Calculated properties

Within r²SCAN on HSE06 geometries, the Al_Si-H_i associate in zircon (ZrSiO4) (charge -1, spin 1/2, about C1 symmetry, nucleus: O with 1 H at 0.98 Å, 1 Al at 1.78 Å and 2 Zr at 2.25 to 2.35 Å, 2.25 Å from the atom with the most spin) (remark: this charge is never the stable one) is found to have a C_Q(¹⁷O) of -6.36 MHz and a spin-up minus spin-down electron count in the atom's Voronoi cell of 0.025 electrons.

interstitial hydrogen in amorphous indium titanium oxide (In:Ti = 5:1) (q = -1, hydroxyl site: O coordinated by In (2.21 Å), In (2.24 Å), In (2.36 Å), next O 1.9 Å away from H) was studied in DFT (r2SCAN) (remark: a learned potential made the glass; this method's wavenumbers just missed their lab check), where its harmonic O-H stretching frequency equals 3420 cm-1, its R_O-H equals 0.980 angstrom and its net charge on H by Bader partitioning equals 0.59 e.

Within r²SCAN+rVV10, a single S adatom on bare WC(0001), ending in W (remark: this method missed its lab check on barriers) is found to have a minimum activation energy for surface diffusion by hopping of 0.850 eV.

An O vacancy (4.4 Å into the monoclinic HfO2(010) from the electrode's outer plane; nearest its centre are Hf at 2.0 Å, Hf at 2.0 Å and Hf at 2.1 Å) in a stack of TiN(001)/monoclinic HfO2(010)/TiN(001) capacitor was studied in PBEsol on r²SCAN geometries (remark: atoms' shifts narrowly missed their lab check; one small model of the interface; the stack has a lower, rebuilt form), where its O 1s initial-state CLS induced by the defect, mean over 2 atoms at a distance of 2.6 Å from the defect centre, 3rd highest in value among 3 atom classes at that distance equals -0.04 eV, its mean defect-induced initial-state ΔE_B(O 1s) over 2 atoms 2.6 Å from the defect's centre (2nd highest of 3 groups there) equals 0.10 eV, its initial-state O 1s BE shift due to the defect for the atom with the highest of 3 distinct values 2.6 Å from its center equals 0.19 eV, its initial-state O 1s core-electron binding energy shift (ΔCEBE) induced by the defect on one atom lying 2.8 Å from its centre, the lower in value of 2 classes at that radius equals -0.16 eV, its defect-induced O 1s core-level binding energy shift (initial-state approximation, single atom at 2.8 Å from the defect centre, higher-valued of 2 groups there) equals -0.05 eV and its defect-induced initial-state O 1s core-level shift for one atom 3.5 Å from the defect center equals -0.08 eV.

an individual Al adatom on Ag(111) at +3% (tensile) in-plane biaxial strain was studied in r²SCAN+rVV10 (remark: this method missed its lab check on metal adatoms), where its adatom binding energy relative to the free atom (negative = bound) equals -2.711 eV.

Within r²SCAN+rVV10, CO2/hydroxylated m-HfO2(001), bridging OH density 7.6 nm⁻² (0.95 intact molecules per nm²) (remark: not checked against measurements; a bond of the surface opens) is found to have an electronic adsorption energy ΔE_ads, exothermic negative of -0.73 eV.

Within harmonic transition-state theory on optB88-vdW//rev-vdW-DF2, the reaction Ru(PhEt)(chd)* → Ru(cyclo[C(CH2CH2)CHCHCHCHCH])(chd)* + H* on Ru(10-15) precovered with 5.9 O per nm² (1.69 nm² cell, PhEt: ethylbenzene, chd: 1,3-cyclohexadiene) (remark: the same calculation in rev-vdW-DF2 missed its lab check on clean surfaces' barriers; the layer rearranges into a higher form than its reference, and a lower one may exist; the search may have missed a lower arrangement of the layer; may be too fast, as any rise to the separated fragments isn't counted) is found to have a log10 of the reactive uptake coefficient at 300 °C, excluding site blocking by the layer of 0.0.

Within r²SCAN on r²SCAN+rVV10 geometries, the reaction Si-O + CH3OH → Si-OCH3 + H-O of one molecule with one Si-O bond in amorphous Si2N2O (at one 1.64 Å bond picked as typical, with the attacked Si bonded to 1 O and 3 N, and the leaving O to 2 Si at an angle of 128° to the bond) (remark: barely checked against measurements; a learned potential made the glass; other bonds change too; probably about 0.2 eV too low, to judge by coupled cluster on molecules; includes the molecule's move from another atom, where it may react more easily; the attacked bond doesn't fully break) is found to have an activation barrier ΔE‡ referenced to the molecule's most stable precursor state at the bond of 2.91 eV.

Within harmonic transition-state theory on RPBE//rev-vdW-DF2, the dissociation of adsorbed SiHCl3 into adsorbed SiCl3 and H on Cu(111) (remark: the reactant is unbound in this method, so this means little) is found to have a log10(k_f/s⁻¹) at 200 °C of 7.5, a log10(k_f/s⁻¹) at 300 °C of 8.3 and a log10(k_f/s⁻¹) at 400 °C of 8.9.

Interstitial Co diffusion in CaF2 (calcium fluoride) in Fm-3m (path: the lowest for long-range travel, charge +1) was studied in hybrid DFT (HSE06) (remark: not checked against measurements), where its migration energy equals 1.70 eV and its migration volume (positive if pressure raises the barrier) equals 15.3 Å^3.

Within PBEsol ΔSCF on r²SCAN+rVV10 geometries, a Mo atom (bonded to 5 Cl, and to 2 Si and 2 Ti of the surface) of intact adsorbed MoCl5 on clean C54 TiSi2(001) surface (areal coverage of 0.64 per square nanometer) (remark: not checked against measurements; the thin slab distorts; the surface is metastable, as it has a lower form; at best metastable, as a reacted form is lower; about the mean of a spin-split line; less sure for a transition metal in a compound) is found to have a Mo 3d5/2 core-level shift vs. Mo bonded to 6 C in gaseous molybdenum hexacarbonyl (adsorbate-free surface work function added) of -2.87 eV.

An O atom (bonded to 4 In; 2.54 Å from the defect) at an O vacancy (charge +2; the missing O was bonded to 3 In and 1 Zn; nearest metals In at 2.2 Å, Zn at 2.2 Å, In at 2.5 Å, In at 2.5 Å and Zn at 3.2 Å) in non-crystalline In-Zn oxide of metal composition In:Zn = 1:2 was studied in HSE06 on r²SCAN geometries (remark: such values missed their lab check; a learned potential made the glass; includes a lasting rearrangement of the glass; the sign means little, as η is near 1), where its ¹⁷O C_Q equals 1.61 MHz.

Within r²SCAN with semicore states, an In atom (bonded to 5 O at 2.03 to 2.39 Å) in non-crystalline In-Zn oxide of metal composition In:Zn = 5:1 (sample 5, generated by quenching, no defect introduced) (remark: such values missed their lab check, which had only other elements; a learned potential made the glass; the sign means little, as η is near 1) is found to have a C_Q (e²qQ/h) of ¹¹⁵In of -343 MHz.

Within hybrid DFT (HSE06), the C_B-Va_N associate in h-boron nitride in P63/mmc (at the measured lattice, charge -1, spin 1/2, about C1 symmetry, nucleus: N with 3 B at 1.42 to 1.63 Å, part of the defect, 2.8 Å from the atom with the most spin) (remark: this charge is never the stable one) is found to have a ¹⁴N isotropic hyperfine coupling constant of 0.25 MHz, a ¹⁴N anisotropic hyperfine constant b (A∥ = a + 2b) of 0.34 MHz, a ¹⁴N quadrupole coupling constant e²qQ/h of -2.71 MHz, an EFG asymmetry parameter η of 0.54, a spin-up minus spin-down electron count in the atom's Voronoi cell of 0.004 electrons and a p-projected spin magnetization within the atom's PAW sphere of 0.002 electrons.

The O_i-O_i associate in InGaZnO4 (IGZO) in P2/m (no cation disorder, net spin moment per supercell 1 μB in charge state +1 and 0 μB in charge state 0) was studied in HISS + one-dimensional multiphonon theory with HSE06 coupling (remark: one charge is never the lowest (negative U); the pair isn't bound at some charges; one vibration describes it poorly; the carrier changes its orbital on the way; other routes probably dominate; such values missed their lab check badly, and real capture can be far faster), where its electron-capture cross section of the +1 charge state at room temperature, direct multiphonon process equals 1.6e-18 cm².

Within hybrid DFT (HSE06), the Zr_La-Va_O associate in hexagonal lanthanum oxide (charge -2, spin 3/2, on the O site with 4 La at a mean 2.39 Å, about C3v symmetry, nucleus: O with 1 Zr at 2.06 Å and 3 La at 2.41 to 2.61 Å, 2.61 Å from the atom with the most spin, mean of 3 alike) is found to have an isotropic ¹⁷O hyperfine constant A_iso of -1.68 MHz, a ¹⁷O anisotropic hfi parameter (A∥ − a)/2 of 1.24 MHz, a C_Q(¹⁷O) of -1.27 MHz, an EFG asymmetry parameter η of 0.80, a spin-up minus spin-down electron count in the atom's Voronoi cell of 0.113 electrons and a PAW-sphere s spin population of the atom of 0.001 electrons.

The etch step (*Ge)3Ge(CH3) + H2O(g) → (*Ge)2Ge(CH3)(OH) + *GeH (H2O breaking the Ge-Ge back bond) on H-terminated Ge(111) (one H per surface Ge atom) (periodic slab with a lateral area of 1.25 nm²) was studied in HSE06-D3(BJ)//r²SCAN+rVV10 with a ωB97M-V cluster correction (remark: r2SCAN+rVV10 missed its lab check on barriers), where its barrier height ΔE‡ above the adsorbed pre-reaction complex equals 2.30 eV, its saddle-point energy relative to the separated-reactant asymptote equals 2.19 eV, its reverse activation energy equals 1.20 eV and its overall energy barrier (largest rise from any state to a later one) equals 2.30 eV.

Within harmonic transition-state theory on rev-vdW-DF2, the reaction MoH2(EtCp)2* → MoH(EtCp)2* + H* on Mo(110) precovered with 9.1 O per nm² (simulation cell of 1.75 nm² in the surface plane) (remark: this method missed its lab check on clean surfaces' barriers; an adsorbate's ring lies on the surface, and has nearly left its metal; may be too fast, as any rise to the separated fragments isn't counted) is found to have a log10(k_f/s⁻¹) at 200 °C of 10.4, a log10(k_f/s⁻¹) at 300 °C of 10.8 and a log10(k_f/s⁻¹) at 400 °C of 11.1.

Within HISS, the Ga_As-Va_As associate in GaAs (gallium arsenide) (net spin moment: 0 μB for charge +1, 1 μB for charge 0, metastable defect configuration for charge 0) (remark: such barriers missed their lab check, and real ones can be far lower) is found to have a Marcus-theory energy barrier to electron capture, initial charge +1 of 0.06 eV, a hole capture barrier E_b (classical, CCD, initial charge state q = 0) of 0.14 eV and a Marcus-theory energy barrier to hole capture, initial charge 0 of 0.00 eV.

Within r²SCAN+rVV10, a single F adatom on Pt(111) (remark: not checked against measurements; the program warned about an electronic state) is found to have an adatom binding energy relative to the free atom (negative = bound) of -2.954 eV.

Within DFT-PBEsol, N diffusion along the Ir(111)/Si-terminated 3C-SiC(111) coincidence interface (lattices matched 4:3 by surface cells, in-plane rotation 30°, SiC lattice strained to fit by 1.9% and 1.9%) (remark: the same calculation in r2SCAN missed its lab check; an idealized interface) is found to have an energy of substitutional N above the most favourable N configuration there of 1.03 eV and a relative energy of interstitial N, referenced to the most stable N state there of 0.00 eV.

The etch step *TiCl + HCl(g) → *TiCl-Cl + H (on 1 O) (HCl splitting its H-Cl bond; once the site has reacted with 1 HCl) on pristine tetragonal SrTiO3(001) with TiO2 termination (lateral cell area of 1.21 nm²) was studied in rev-vdW-DF2//r²SCAN+rVV10 (remark: not checked against measurements; other bonds change too; the product isn't quite the equation's), where its product energy with respect to the separated reactants equals -1.49 eV.

Within r²SCAN+rVV10 with spin–orbit coupling, Ge substitutional at the S site of freestanding single-layer 1T-HfS2 (remark: such values missed their lab check) is found to have a charge-state transition level (2+/0) referenced to the VBM of 1.04 eV, a charge-state transition level (2+/0) under the CBM of 0.52 eV and a (+2/0) transition level referenced to vacuum of -5.60 eV.

Within harmonic transition-state theory on rev-vdW-DF2, adsorbed Al(CH3)I → adsorbed Al(CH3) + adsorbed I on θ-CuAl2(101) with Al/Cu termination (remark: this method missed its lab check on barriers) is found to have a log10(k_f/s⁻¹) at 200 °C of 10.4, a log10(k_f/s⁻¹) at 300 °C of 10.8, a log10(k_f/s⁻¹) at 400 °C of 11.1 and a log10 of the reverse reaction rate per site in s⁻¹ at unit coverages and 300 °C of 9.3.

The F_O-La_Hf associate in HfSiO4 (hafnium silicate) in I41/amd (charge 0, Cs symmetry, local vibrational mode: the only one, mainly a stretch of Si-F, in a phonon gap) was studied in DFT (r2SCAN) (remark: its lab check passed, but had no case like this), where its harmonic vibrational frequency equals 784 cm-1 and its harmonic frequency with one ²⁸Si atom 1.64 Å from the defect's F replaced by ³⁰Si equals 776 cm-1.

The Si_Y-O_i associate in cubic yttrium oxide in Ia-3 (defect charge +1, C1 point symmetry) was studied in HSE06 at r²SCAN's lattice, where its interatomic distance d_Si–O from the defect Si, averaged over 3 adjacent O atoms equals 1.644 angstrom and its d(O–O) at the defect equals 1.436 angstrom.

Within DD-PBE0 on HSE06 geometries, the Ag_Zn-Sn_Zn associate in ZnO (zinc oxide) (charge +2, spin 1/2, about C1 symmetry, nucleus: Ag with 4 O at 2.03 to 2.51 Å, part of the defect and with the most spin) is found to have a spin-up minus spin-down electron count in the atom's Voronoi cell of 0.423 electrons.

Within HSE06+D3(BJ)//r²SCAN+rVV10, Nb6 cluster adsorbed on monolayer WS2 (putative global minimum, unreacted with the surface) (remark: the same calculation in r2SCAN+rVV10 missed its lab check; the intact adatom is only metastable) is found to have a per-atom dissociation energy of the supported cluster into isolated adatoms of 2.24 eV.

missing As atom near the interface of a HfO2 film on GaAs(110) (7.1 Å deep in GaAs, measured from interface 1 (upper (110) face of GaAs against HfO2), 4 Ga neighbours) was studied in hybrid DFT (HSE06) (remark: one site in one model; a metastable level; the defect moves or rebonds away from this site; this method missed its lab check), where its ε_vert(-2→-3) − E_VBM(GaAs) equals 1.14 eV, its E_relax after vertical transition (-2 → -3) equals 0.43 eV, its ε_vert(-3→-2) − E_VBM(GaAs) equals 0.53 eV, its E_relax after vertical transition (-3 → -2) equals 0.18 eV and its offset ΔQ of the potential energy minima in the configuration coordinate diagram, -2/-3 equals 6.8 amu^½ Å.

Within DFT (r2SCAN), an In atom (bonded to 6 O; 3.13 Å from the defect) at interstitial H (charge -1; as a hydroxyl; nearest metals Ga at 2.3 Å, In at 2.7 Å, In at 2.8 Å, In at 3.1 Å and Ga at 3.2 Å) in amorphous In-Ga-Zn oxide (In:Ga:Zn = 2:3:1) (remark: such values missed their lab check, which had only other elements; a learned potential made the glass; it may ionize in a larger cell; metals trap two of the electrons, and in HSE06 such forms are almost never as stable as charge +1) is found to have a C_Q (e²qQ/h) of ¹¹⁵In of 185 MHz and an EFG asymmetry parameter η of 0.88.

the gas-phase dissociative ionization e⁻ + Ti(NHtBu)(OMe)3 → Ti(OMe)3 + NHtBu⁺ (rearranged) + 2 e⁻ was studied in B2GP-PLYP-D3(BJ)//ωB97X-D3(BJ) (remark: not checked against measurements), where its minimum energy thermochemically required for the reaction at 0 K equals 8.34 eV.

Within DFT-PBEsol, Mg solute atom at a CSL interface of Cu(111) and W(110) (one impurity atom per 1.11 nm², near-coincidence match of 10:8 surface cells, in-plane rotation 5.3°, misfit accommodated by straining the tungsten -0.3% and -2.3%) (remark: not checked against measurements; an idealized interface, with no sites tried inside the W) is found to have a segregation energy at the most stable site, relative to a substitutional site in bulk Cu (negative = favorable segregation) of -0.10 eV.